DFT results

| crystal | space group | case | method | remark | result |
|---|---|---|---|---|---|
| 2H-barium nickel trioxide | - | - | PBEsol+DMFT | - | largest lasting moment of a d shell in the paramagnet 0.008 μB; largest instantaneous moment of a d shell 1.176 μB |
| ordered Ta0.375Nb0.625 | P4/mmm | - | PBEsol+DMFT | - | largest lasting moment of a d shell in the paramagnet 0.149 μB; largest instantaneous moment of a d shell 1.739 μB; mass enhancement of the quasiparticles 1.077 |
| Ba2NbO4 | I4/mmm | (001) surface, 13.2 Å film | PBEsol+DMFT | - | largest lasting moment of a d shell in the paramagnet 0.320 μB; largest instantaneous moment of a d shell 1.467 μB; mass enhancement of the quasiparticles 1.295 |
| VMnCo6 | Amm2 | - | PBEsol+DMFT | - | largest lasting moment of a d shell in the paramagnet 0.878 μB; largest instantaneous moment of a d shell 2.269 μB; mass enhancement of the quasiparticles 1.654 |
| Mo2V2S7Se | P3m1 | neutral S vacancy (site 6 of 7), 36-atom cell | PBEsol+DMFT | - | largest lasting moment of a d shell in the paramagnet 0.489 μB; largest instantaneous moment of a d shell 1.833 μB |
| ScTiIrCo | F-43m | - | PBEsol+DMFT | - | largest lasting moment of a d shell in the paramagnet 0.622 μB; largest instantaneous moment of a d shell 1.592 μB |
| Co6Ni3Cu | Amm2 | - | PBEsol+DMFT | - | largest lasting moment of a d shell in the paramagnet 1.073 μB; largest instantaneous moment of a d shell 1.684 μB; mass enhancement of the quasiparticles 2.575 |
| LaRh2SiP | I4mm | - | PBEsol+DMFT | - | largest lasting moment of a d shell in the paramagnet 0.076 μB; largest instantaneous moment of a d shell 1.197 μB; mass enhancement of the quasiparticles 1.095 |
| RhCo2Ni(100) surface | I4/mmm | 3.6 Å film | PBEsol+DMFT | - | largest lasting moment of a d shell in the paramagnet 1.614 μB; largest instantaneous moment of a d shell 1.898 μB; mass enhancement of the quasiparticles 4.497 |
| MnNi2Zn | I4/mmm | - | PBEsol+DMFT | - | largest lasting moment of a d shell in the paramagnet 3.345 μB; largest instantaneous moment of a d shell 3.522 μB |
| TaVPt4Ni2 | C222 | - | PBEsol+DMFT | - | largest lasting moment of a d shell in the paramagnet 0.549 μB; largest instantaneous moment of a d shell 1.967 μB; mass enhancement of the quasiparticles 1.419 |
| Mg3HfMn2N6 | C2/m | - | PBEsol+DMFT | not the ground state | largest lasting moment of a d shell in the paramagnet 2.994 μB; largest instantaneous moment of a d shell 3.234 μB |
| D03-ordered triiron aluminide | - | gallium on the iron site (GaFe) (next to 8 Fe), 16.7% Ga | PBEsol+DMFT | - | largest lasting moment of a d shell in the paramagnet 2.263 μB; largest instantaneous moment of a d shell 2.573 μB |
| MnCoSn4 | C2/m | - | PBEsol+DMFT | - | largest lasting moment of a d shell in the paramagnet 3.504 μB; largest instantaneous moment of a d shell 3.640 μB |
| Co3CuAl3 | Cm | - | PBEsol+DMFT | - | largest lasting moment of a d shell in the paramagnet 1.059 μB; largest instantaneous moment of a d shell 1.683 μB; mass enhancement of the quasiparticles 2.339 |
| SrCoAsO6 | P312 | neutral native cobalt interstitial (Co_{i}), 27-atom cell | PBEsol+DMFT | - | largest lasting moment of a d shell in the paramagnet 0.981 μB; largest instantaneous moment of a d shell 1.526 μB |
| cubic perovskite BaNbO3 | Pm-3m | - | PBEsol+DMFT | - | largest lasting moment of a d shell in the paramagnet 0.203 μB; largest instantaneous moment of a d shell 1.488 μB |
| MgIr8 | - | (110)-oriented film, about 12 Å thick ({100} on the underlying cubic axes), with Co for the outermost Ir | PBEsol+DMFT | - | largest lasting moment of a d shell in the paramagnet 1.497 μB; largest instantaneous moment of a d shell 1.825 μB; mass enhancement of the quasiparticles 3.201 |
| Mn3Cr5Co | Imm2 | - | PBEsol+DMFT | - | largest lasting moment of a d shell in the paramagnet 0.893 μB; largest instantaneous moment of a d shell 2.056 μB; mass enhancement of the quasiparticles 1.884 |
| corundum-type vanadium trioxide | - | - | PBEsol+DMFT | - | largest lasting moment of a d shell in the paramagnet 1.625 μB; largest instantaneous moment of a d shell 2.060 μB |
| λ-manganese(IV) oxide(001) surface | - | 6.0 Å film | PBEsol+DMFT | not the ground state | largest lasting moment of a d shell in the paramagnet 2.908 μB; largest instantaneous moment of a d shell 3.111 μB |
| BaNi2Si(100) surface | Pmmn | 8.0 Å film | PBEsol+DMFT | - | largest lasting moment of a d shell in the paramagnet 0.075 μB; largest instantaneous moment of a d shell 0.943 μB; mass enhancement of the quasiparticles 1.201 |
| Fe3SnC | Pm-3m | lead on the tin site (PbSn), 1 in 8 | PBEsol+DMFT | - | largest lasting moment of a d shell in the paramagnet 0.978 μB; largest instantaneous moment of a d shell 1.974 μB |
| Fe2CoGaC | P2/m | boron on the carbon site (BC), 1 in 6 | PBEsol+DMFT | - | largest lasting moment of a d shell in the paramagnet 1.068 μB; largest instantaneous moment of a d shell 1.992 μB |
| Mn2PtNi5 | Pbam | gallium on the platinum site (GaPt), 1 in 4 | PBEsol+DMFT | - | largest lasting moment of a d shell in the paramagnet 3.526 μB; largest instantaneous moment of a d shell 3.689 μB |
| Mn2NiAl3 | P4/mmm | - | PBEsol+DMFT | - | largest lasting moment of a d shell in the paramagnet 2.496 μB; largest instantaneous moment of a d shell 2.923 μB |
| Pd4Ni(001) surface | I4/mmm | 9.3 Å film | PBEsol+DMFT | - | largest lasting moment of a d shell in the paramagnet 0.714 μB; largest instantaneous moment of a d shell 1.085 μB; mass enhancement of the quasiparticles 1.639 |
| V3Rh5 | Amm2 | - | PBEsol+DMFT | - | largest lasting moment of a d shell in the paramagnet 0.549 μB; largest instantaneous moment of a d shell 1.968 μB |
| Zr2TiSi2 | P4/mbm | - | PBEsol+DMFT | - | largest lasting moment of a d shell in the paramagnet 0.404 μB; largest instantaneous moment of a d shell 1.657 μB; mass enhancement of the quasiparticles 1.196 |
| Sc2Rh3Ga | P-3m1 | - | PBEsol+DMFT | - | largest lasting moment of a d shell in the paramagnet 0.036 μB; largest instantaneous moment of a d shell 1.181 μB; mass enhancement of the quasiparticles 1.040 |
| TiFeNiAl | F-43m | - | PBEsol+DMFT | - | largest lasting moment of a d shell in the paramagnet 0.499 μB; largest instantaneous moment of a d shell 1.721 μB |
| NiZn2Al6(10-10) surface | P-62m | 6.0 Å film | PBEsol+DMFT | - | largest lasting moment of a d shell in the paramagnet 0.043 μB; largest instantaneous moment of a d shell 0.929 μB; mass enhancement of the quasiparticles 1.015 |